Calculated properties

According to r2SCAN+rVV10, orthorhombic BaGa₄Te₇ (Pmn2₁, no. 31) has an occupied Te 5s band center relative to the valence band maximum of -10.72 eV, a Te 5p orbital occupancy per atom of 4.4 and an occupied Te 5p band center relative to the valence band maximum of -2.22 eV.
According to r2SCAN+rVV10, monoclinic Tl₂CdBr₈ (C2/m, no. 12) has an occupied Br 4p band center relative to the valence band maximum of -1.37 eV.